First-principles data

Within DFT-r2SCAN, Ni3Al2Si (space group Cmcm) is found to have a net spin moment of 0.00 μ_B/atom.
SrC6 (space group P63/mmc) was studied in r2SCAN+rVV10, where its net spin moment equals 0.00 μ_B/atom.
La2Rh2Ga (space group Cmce) was studied in DFT-r2SCAN, where its net spin moment equals 0.00 μ_B/atom.
Be4AsTe2I (space group I-4) was studied in r2SCAN+rVV10, where its net spin moment equals 0.00 μ_B/atom.